crystal  space group  system  theory  remark  result
sapphire (Al₂O₃)  -  C-on-O substitution, charge -1, 1 unpaired electron, no free-carrier scattering, 1e20 defects/cm³  r2SCAN + T-matrix and Boltzmann transport  this method missed its lab check on dopants that give free carriers; the defect's scattering is probably a little low; leaves out scattering by the defect's spin or reorientation  lattice thermal conductivity at 300 K (perpendicular to c) 36.2 W/(m K); lattice thermal conductivity at 300 K (along c) 37.8 W/(m K)
*CH₃NH₂ decomposition to *CH₃ + *NH₂ over the Ni/Si-terminated (010) facet of NiSi (lattice constants b < a < c)  -  -  r2SCAN+rVV10//rev-vdW-DF2  not checked against measurements  reaction energy (each species adsorbed separately) -0.98 eV
bare Mo(110) versus methylated amorphous SiO2 (a model of SiOCH), with 2.8 Si-CH3 and 1.4 OH per nm²  -  initial uptake of bis(ethylcyclopentadienyl)ruthenium after the inhibitor acetylacetone (enol) (100 Pa; a layer with a one-molecule gap in each cell wherever it stays), precursor at 10 Pa  transition-state theory on rev-vdW-DF2//r2SCAN+rVV10 (no better than guessing on published processes)  this method missed its lab check on sticking probabilities; first steps on ideal surfaces, not a film's selectivity; one patch of a glass that a learned potential made; the slab may have a lower form; this approach missed its lab check on selectivity; uptake on Mo(110) may be too high; uptake on SiOCH may be too high  log10 of the uptake rate on Mo(110) over that on SiOCH (250 °C) 5.1; log10 of the uptake rate on Mo(110) over that on SiOCH (350 °C) 3.5
tetragonal TiAlN₂  I4₁/amd  vacancy-mediated Ni diffusion on the N sublattice, an ordered alloy  optB86b-vdW on r2SCAN geometries  the same calculation in r2SCAN missed its lab check  activation energy of diffusion at a fixed vacancy concentration 2.60 eV